First-principles data

We ran DFT-r2SCAN on Y3Rh2Pt (space group P4/mmm) and found that its plasma frequency ωp is 4.96 eV, its square root of the mean-square Fermi velocity is 5.93 ×10⁵ m/s, its ρ0 × λ is 13.8 ×10⁻¹⁶ Ω m², its smallest intraband plasma frequency is 4.41 eV, its maximum plasma energy ħω_p is 5.89 eV and its ρλ product along the best axis is 11.3 ×10⁻¹⁶ Ω m². We ran DFT-r2SCAN on CaRh6Sb3As (space group P-6m2) and found that its plasma frequency ωp is 3.12 eV, its square root of the mean-square Fermi velocity is 3.46 ×10⁵ m/s, its ρ0 × λ is 19.3 ×10⁻¹⁶ Ω m², its smallest intraband plasma frequency is 3.05 eV, its maximum plasma energy ħω_p is 3.16 eV and its ρλ product along the best axis is 19.1 ×10⁻¹⁶ Ω m². We ran DFT-r2SCAN on MnFe6Ge (space group P-6m2) and found that its plasma frequency ωp is 3.34 eV, its square root of the mean-square Fermi velocity is 3.21 ×10⁵ m/s, its ρ0 × λ is 15.9 ×10⁻¹⁶ Ω m², its smallest intraband plasma frequency is 2.82 eV, its maximum plasma energy ħω_p is 4.19 eV and its ρλ product along the best axis is 11.2 ×10⁻¹⁶ Ω m². We ran DFT-r2SCAN on Ba2Pd5Sn3 (space group Ibam) and found that its plasma frequency ωp is 2.72 eV, its square root of the mean-square Fermi velocity is 3.49 ×10⁵ m/s, its ρ0 × λ is 26.9 ×10⁻¹⁶ Ω m², its smallest intraband plasma frequency is 2.55 eV, its maximum plasma energy ħω_p is 2.93 eV and its ρλ product along the best axis is 23.6 ×10⁻¹⁶ Ω m². When La2NiPt6B (space group R-3m) is calculated with DFT-r2SCAN, the plasma frequency ωp is 3.08 eV, the square root of the mean-square Fermi velocity is 4.26 ×10⁵ m/s, the ρ0 × λ is 24.5 ×10⁻¹⁶ Ω m², the smallest intraband plasma frequency is 2.69 eV, the maximum plasma energy ħω_p is 3.25 eV and the ρλ product along the best axis is 23.4 ×10⁻¹⁶ Ω m². We ran DFT-r2SCAN on RhIrCuGa (space group F-43m) and found that its plasma frequency ωp is 6.13 eV, its square root of the mean-square Fermi velocity is 4.78 ×10⁵ m/s and its ρ0 × λ is 7.12 ×10⁻¹⁶ Ω m². We ran r²SCAN+U on CrRhO4 (space group P21/c) and found that its plasma frequency ωp is 2.08 eV, its square root of the mean-square Fermi velocity is 3.39 ×10⁵ m/s, its ρ0 × λ is 40.7 ×10⁻¹⁶ Ω m², its smallest intraband plasma frequency is 1.96 eV, its maximum plasma energy ħω_p is 2.14 eV and its ρλ product along the best axis is 38.8 ×10⁻¹⁶ Ω m². When LaYCo (space group P21/m) is calculated with DFT-r2SCAN, the plasma frequency ωp is 2.76 eV, the square root of the mean-square Fermi velocity is 2.66 ×10⁵ m/s, the ρ0 × λ is 18.9 ×10⁻¹⁶ Ω m², the smallest intraband plasma frequency is 2.07 eV, the maximum plasma energy ħω_p is 3.56 eV and the ρλ product along the best axis is 12.5 ×10⁻¹⁶ Ω m². We ran DFT-r2SCAN on La2Ni4Ge3Sb (space group P-4m2) and found that its plasma frequency ωp is 3.97 eV, its square root of the mean-square Fermi velocity is 4.30 ×10⁵ m/s, its ρ0 × λ is 14.0 ×10⁻¹⁶ Ω m², its smallest intraband plasma frequency is 2.84 eV, its maximum plasma energy ħω_p is 4.44 eV and its ρλ product along the best axis is 11.4 ×10⁻¹⁶ Ω m². We ran r²SCAN+U on FeGa2TeO8 (space group Cmmm) and found that its plasma frequency ωp is 1.93 eV, its square root of the mean-square Fermi velocity is 2.85 ×10⁵ m/s, its ρ0 × λ is 49.6 ×10⁻¹⁶ Ω m², its smallest intraband plasma frequency is 0.52 eV, its maximum plasma energy ħω_p is 3.18 eV and its ρλ product along the best axis is 22.5 ×10⁻¹⁶ Ω m². When Y3PtAg2 (space group P-3m1) is calculated with DFT-r2SCAN, the plasma frequency ωp is 4.12 eV, the square root of the mean-square Fermi velocity is 5.51 ×10⁵ m/s, the ρ0 × λ is 16.9 ×10⁻¹⁶ Ω m², the smallest intraband plasma frequency is 4.11 eV, the maximum plasma energy ħω_p is 4.13 eV and the ρλ product along the best axis is 16.5 ×10⁻¹⁶ Ω m². When V2CrFe (space group P4/mmm) is calculated with DFT-r2SCAN, the plasma frequency ωp is 4.24 eV, the square root of the mean-square Fermi velocity is 4.36 ×10⁵ m/s, the ρ0 × λ is 13.0 ×10⁻¹⁶ Ω m², the smallest intraband plasma frequency is 4.12 eV, the maximum plasma energy ħω_p is 4.30 eV and the ρλ product along the best axis is 12.6 ×10⁻¹⁶ Ω m². We ran DFT-r2SCAN on ZrNi4Ga3 (space group R-3m) and found that its plasma frequency ωp is 4.92 eV, its square root of the mean-square Fermi velocity is 4.39 ×10⁵ m/s, its ρ0 × λ is 9.87 ×10⁻¹⁶ Ω m², its smallest intraband plasma frequency is 4.37 eV, its maximum plasma energy ħω_p is 5.18 eV and its ρλ product along the best axis is 9.17 ×10⁻¹⁶ Ω m². When La2Pd2Au (space group Cmmm) is calculated with DFT-r2SCAN, the plasma frequency ωp is 4.22 eV, the square root of the mean-square Fermi velocity is 4.89 ×10⁵ m/s, the ρ0 × λ is 14.3 ×10⁻¹⁶ Ω m², the smallest intraband plasma frequency is 4.06 eV, the maximum plasma energy ħω_p is 4.49 eV and the ρλ product along the best axis is 12.8 ×10⁻¹⁶ Ω m². We ran r²SCAN+rVV10 on Ba6Au2NS (space group P21/c) and found that its plasma frequency ωp is 1.63 eV, its square root of the mean-square Fermi velocity is 2.22 ×10⁵ m/s, its ρ0 × λ is 44.4 ×10⁻¹⁶ Ω m², its smallest intraband plasma frequency is 1.52 eV, its maximum plasma energy ħω_p is 1.81 eV and its ρλ product along the best axis is 36.5 ×10⁻¹⁶ Ω m². We ran DFT-r2SCAN on Cu8As2P (space group Immm) and found that its plasma frequency ωp is 4.67 eV, its square root of the mean-square Fermi velocity is 7.08 ×10⁵ m/s, its ρ0 × λ is 16.9 ×10⁻¹⁶ Ω m², its smallest intraband plasma frequency is 4.27 eV, its maximum plasma energy ħω_p is 4.94 eV and its ρλ product along the best axis is 14.8 ×10⁻¹⁶ Ω m². We ran DFT-r2SCAN on Ti3VZn4 (space group Pmmm) and found that its plasma frequency ωp is 3.01 eV, its square root of the mean-square Fermi velocity is 3.34 ×10⁵ m/s, its ρ0 × λ is 19.0 ×10⁻¹⁶ Ω m², its smallest intraband plasma frequency is 2.40 eV, its maximum plasma energy ħω_p is 3.89 eV and its ρλ product along the best axis is 11.0 ×10⁻¹⁶ Ω m². We ran DFT-r2SCAN on Cu5P (space group C2/m) and found that its plasma frequency ωp is 6.32 eV, its square root of the mean-square Fermi velocity is 7.55 ×10⁵ m/s, its ρ0 × λ is 9.79 ×10⁻¹⁶ Ω m², its smallest intraband plasma frequency is 5.45 eV, its maximum plasma energy ħω_p is 6.99 eV and its ρλ product along the best axis is 8.10 ×10⁻¹⁶ Ω m². We ran DFT-r2SCAN on TiRh5Ga2 (space group I4/mmm) and found that its plasma frequency ωp is 3.04 eV, its square root of the mean-square Fermi velocity is 2.65 ×10⁵ m/s, its ρ0 × λ is 17.3 ×10⁻¹⁶ Ω m², its smallest intraband plasma frequency is 2.46 eV, its maximum plasma energy ħω_p is 3.29 eV and its ρλ product along the best axis is 14.8 ×10⁻¹⁶ Ω m². We ran DFT-r2SCAN on Au2PdGa (space group P4/mmm) and found that its plasma frequency ωp is 6.12 eV, its square root of the mean-square Fermi velocity is 6.59 ×10⁵ m/s, its ρ0 × λ is 9.91 ×10⁻¹⁶ Ω m², its smallest intraband plasma frequency is 5.24 eV, its maximum plasma energy ħω_p is 6.51 eV and its ρλ product along the best axis is 9.57 ×10⁻¹⁶ Ω m². We ran DFT-r2SCAN on TiW7 (space group R-3m) and found that its plasma frequency ωp is 5.32 eV, its square root of the mean-square Fermi velocity is 7.04 ×10⁵ m/s, its ρ0 × λ is 13.5 ×10⁻¹⁶ Ω m², its smallest intraband plasma frequency is 5.30 eV, its maximum plasma energy ħω_p is 5.38 eV and its ρλ product along the best axis is 12.9 ×10⁻¹⁶ Ω m². When LaPtAl2 (space group Cmcm) is calculated with DFT-r2SCAN, the plasma frequency ωp is 3.76 eV, the square root of the mean-square Fermi velocity is 5.36 ×10⁵ m/s, the ρ0 × λ is 19.9 ×10⁻¹⁶ Ω m², the smallest intraband plasma frequency is 3.22 eV, the maximum plasma energy ħω_p is 4.51 eV and the ρλ product along the best axis is 14.2 ×10⁻¹⁶ Ω m². We ran DFT-r2SCAN on Sr3Zn4In2 (space group C2/m) and found that its plasma frequency ωp is 3.55 eV, its square root of the mean-square Fermi velocity is 4.95 ×10⁵ m/s, its ρ0 × λ is 21.0 ×10⁻¹⁶ Ω m², its smallest intraband plasma frequency is 3.03 eV, its maximum plasma energy ħω_p is 3.99 eV and its ρλ product along the best axis is 16.9 ×10⁻¹⁶ Ω m². We ran DFT-r2SCAN on La2Rh3Ge (space group R-3m) and found that its plasma frequency ωp is 4.43 eV, its square root of the mean-square Fermi velocity is 5.55 ×10⁵ m/s, its ρ0 × λ is 14.3 ×10⁻¹⁶ Ω m², its smallest intraband plasma frequency is 3.97 eV, its maximum plasma energy ħω_p is 5.24 eV and its ρλ product along the best axis is 10.9 ×10⁻¹⁶ Ω m². When Sc2RuAg (space group Fm-3m) is calculated with DFT-r2SCAN, the plasma frequency ωp is 5.31 eV, the square root of the mean-square Fermi velocity is 5.81 ×10⁵ m/s and the ρ0 × λ is 10.4 ×10⁻¹⁶ Ω m². When MgAgAu6 (space group P-6m2) is calculated with DFT-r2SCAN, the plasma frequency ωp is 7.54 eV, the square root of the mean-square Fermi velocity is 11.3 ×10⁵ m/s, the ρ0 × λ is 10.3 ×10⁻¹⁶ Ω m², the smallest intraband plasma frequency is 7.32 eV, the maximum plasma energy ħω_p is 7.95 eV and the ρλ product along the best axis is 9.72 ×10⁻¹⁶ Ω m². When CrNiPt2 (space group I4/mmm) is calculated with DFT-r2SCAN, the plasma frequency ωp is 5.05 eV, the square root of the mean-square Fermi velocity is 3.84 ×10⁵ m/s, the ρ0 × λ is 7.96 ×10⁻¹⁶ Ω m², the smallest intraband plasma frequency is 4.19 eV, the maximum plasma energy ħω_p is 5.44 eV and the ρλ product along the best axis is 7.01 ×10⁻¹⁶ Ω m². When Sc4Pd2Zn5 (space group P2/m) is calculated with DFT-r2SCAN, the plasma frequency ωp is 3.51 eV, the square root of the mean-square Fermi velocity is 3.87 ×10⁵ m/s, the ρ0 × λ is 17.0 ×10⁻¹⁶ Ω m², the smallest intraband plasma frequency is 2.91 eV, the maximum plasma energy ħω_p is 3.90 eV and the ρλ product along the best axis is 14.9 ×10⁻¹⁶ Ω m². We ran DFT-r2SCAN on LaAuZn (space group Pnma) and found that its plasma frequency ωp is 3.28 eV, its square root of the mean-square Fermi velocity is 4.51 ×10⁵ m/s, its ρ0 × λ is 22.5 ×10⁻¹⁶ Ω m², its smallest intraband plasma frequency is 2.83 eV, its maximum plasma energy ħω_p is 3.70 eV and its ρλ product along the best axis is 20.2 ×10⁻¹⁶ Ω m². When Sc3Rh4Si4 (space group Immm) is calculated with DFT-r2SCAN, the plasma frequency ωp is 3.28 eV, the square root of the mean-square Fermi velocity is 3.85 ×10⁵ m/s, the ρ0 × λ is 18.8 ×10⁻¹⁶ Ω m², the smallest intraband plasma frequency is 2.71 eV, the maximum plasma energy ħω_p is 4.14 eV and the ρλ product along the best axis is 11.8 ×10⁻¹⁶ Ω m². We ran DFT-r2SCAN on Pt3Sn2Bi (space group Cmcm) and found that its plasma frequency ωp is 4.67 eV, its square root of the mean-square Fermi velocity is 6.72 ×10⁵ m/s, its ρ0 × λ is 16.8 ×10⁻¹⁶ Ω m², its smallest intraband plasma frequency is 4.20 eV, its maximum plasma energy ħω_p is 4.90 eV and its ρλ product along the best axis is 15.4 ×10⁻¹⁶ Ω m². We ran DFT-r2SCAN on Ti4Cr3Mn5 (space group Amm2) and found that its plasma frequency ωp is 1.50 eV, its square root of the mean-square Fermi velocity is 1.38 ×10⁵ m/s, its ρ0 × λ is 32.5 ×10⁻¹⁶ Ω m², its smallest intraband plasma frequency is 1.19 eV, its maximum plasma energy ħω_p is 1.77 eV and its ρλ product along the best axis is 24.8 ×10⁻¹⁶ Ω m².